DFT results

formula; space group; system; method; remark; result
I₄K₂NaTl; No. 10; tellurium incorporated on the iodine sublattice (TeI) (next to 3 K, 2 Na and 1 Tl), 1 of 16 replaced; PBEsol; -; "net μ_spin per cell 1 μB; highest spin moment of any atom 0.340 μB"
GaInS₃; No. 169; tin incorporated on the indium sublattice (SnIn), 1 of 6 replaced; PBEsol; doubtful; "net μ_spin per cell 0.246 μB; highest spin moment of any atom 0.051 μB"
wurtzite-stannite Cu₂HgSe₄Si; -; tellurium incorporated on the mercury sublattice (TeHg), 1 of 4 replaced; r²SCAN+D4; -; "net μ_spin per cell 1.974 μB; highest spin moment of any atom 0.441 μB"
AlInTe₄Zn; No. 82; lead incorporated on the aluminum sublattice (PbAl), 1 of 5 replaced; PBEsol; -; "net μ_spin per cell 1 μB; highest spin moment of any atom 0.104 μB"
InGa2TeSe2; P3m1; Bi substituting for Te (site 2 of 2), 1 in 8; r2SCAN; doubtful: the moment doesn't fit the electron count, so bands are partly filled on this k-mesh; "net μ_spin per cell 0.556 μB; highest spin moment of any atom 0.150 μB"
Cr₃GaSe₈Zn₂; No. 166; neutral gallium-on-chromium antisite (GaCr), periodic cell with 28 atoms; LDA; not the ground state; "net μ_spin per cell 15 μB; highest spin moment of any atom 3.289 μB"
RbLi2YCl6; R-3; neutral Li interstitial, 40-atom cell; TASK; -; "net μ_spin per cell 1 μB; highest spin moment of any atom 0.280 μB"
c-hafnium(IV) nitride; -; manganese incorporated on the hafnium sublattice (MnHf), with 16.7% manganese; LDA (VWN); -; "net μ_spin per cell 3 μB; highest spin moment of any atom 2.405 μB"
MnSe₄Ta₂; No. 2; neutral manganese vacancy defect (VMn), periodic cell with 28 atoms; HSE06; -; "net μ_spin per cell 3.925 μB; highest spin moment of any atom 4.374 μB"
InAl4As4Sb; R3m; neutral Cu interstitial, 40-atom cell; TASK; doubtful: the moment doesn't fit the electron count, so bands are partly filled on this k-mesh; "net μ_spin per cell 0.571 μB; highest spin moment of any atom 0.100 μB"
α-cristobalite SiO2; P41212; Pt substituting for Si, 1 in 8; PBEsol; -; "net μ_spin per cell 2 μB; highest spin moment of any atom 0.754 μB"
orthorhombic-II hafnium oxide; -; tungsten incorporated on the hafnium sublattice (WHf), 1 of 8 replaced; r2SCAN; -; net μ_spin per cell 2 μB
ClF₃Sn₂; No. 198; neutral chlorine vacancy defect (VCl), periodic cell with 24 atoms; PBEsol; -; "net μ_spin per cell 0.974 μB; highest spin moment of any atom 0.026 μB"
Cu2CdSnTe4; I-42m; Mn substituting for Cu, 10% Mn; B1WC; -; "net μ_spin per cell 4.002 μB; highest spin moment of any atom 4.345 μB"
CsB3H3; Fm-3m; neutral Cs vacancy, 28-atom cell; PBEsol; -; "net μ_spin per cell 1 μB; highest spin moment of any atom 0.084 μB"
Sr2TlInI6; R3; neutral I vacancy (site 1 of 2), 30-atom cell; r2SCAN; -; "net μ_spin per cell 1 μB; highest spin moment of any atom 0.122 μB"
Br₂Cl₄PtTl₂; No. 139; antimony incorporated on the platinum sublattice (SbPt), 1 of 4 replaced; PBEsol; doubtful: the moment doesn't fit the electron count, so bands are partly filled on this k-mesh; "net μ_spin per cell 0.778 μB; highest spin moment of any atom 0.139 μB"
BaCeI₄; No. 15; neutral cerium-on-barium antisite (CeBa), periodic cell with 24 atoms; PBEsol; -; "net μ_spin per cell 6.851 μB; highest spin moment of any atom 1.312 μB"
HfSSe₃Ti; -; vanadium incorporated on the titanium sublattice in a sheet, 1 of 6 replaced; r2SCAN; doubtful: the moment doesn't fit the electron count, so bands are partly filled on this k-mesh; "net μ_spin per cell 1.425 μB; highest spin moment of any atom 1.497 μB"
F₆GaHgRb; No. 149; neutral fluorine vacancy defect (VF), periodic cell with 27 atoms; r²SCAN+D3(BJ); -; "net μ_spin per cell 1 μB; highest spin moment of any atom 0.293 μB"
Zr2TiAl; Fm-3m; Ta substituting for Zr, 1 in 16; LDA; doubtful; net μ_spin per cell 8.235 μB
BrClP₂Sr₄; No. 10; neutral lithium at an interstitial site (Liᵢ), periodic cell with 32 atoms; r2SCAN; doubtful; "net μ_spin per cell 0.352 μB; highest spin moment of any atom 0.013 μB"
Ga₄InN₅; No. 8; neutral gallium vacancy defect (VGa) (site 1 of 4), periodic cell with 30 atoms; r²SCAN+D3(BJ)-ATM; -; "net μ_spin per cell 3 μB; highest spin moment of any atom 0.625 μB"
Ga₃InSe₄; No. 25; phosphorus incorporated on the selenium sublattice (PSe) (site 2 of 4), 1 of 16 replaced; HSE12; doubtful; net μ_spin per cell 1 μB